First-principles data

r2SCAN run on Co₄Ni₃Cu in P6̄m2 finished: K0 = 213 GPa
r2SCAN+rVV10 run on ordered TcSe₁.₅S₀.₅ in P1̄ finished: K0 = 51 GPa
r2SCAN run on RuB3 in P-6m2 finished: K0 = 298 GPa
r2SCAN+rVV10 run on K₂BaTe in I4/mmm finished: K0 = 9 GPa
r2SCAN run on SrGd₂O₄ in Pnma finished: K0 = 107 GPa
r2SCAN+rVV10 run on Ac₂CuSbSe₅ in Pnma finished: K0 = 58 GPa
r2SCAN+rVV10 run on Ba2Sn4Te5Se in P-3m1 finished: K0 = 42 GPa
r2SCAN run on HfP₂O₇ in P2₁ finished: K0 = 67 GPa
r2SCAN+rVV10 run on OsV₂N₆H₆ in P6₃/mcm finished: K0 = 85 GPa
r2SCAN run on CuBSe₂ in Pna2₁ finished: K0 = 96 GPa
r2SCAN+U run on MnF₄ in I4₁md finished: K0 = 51 GPa
r2SCAN+rVV10 run on Y₅SiTe₅ in C2/m finished: K0 = 54 GPa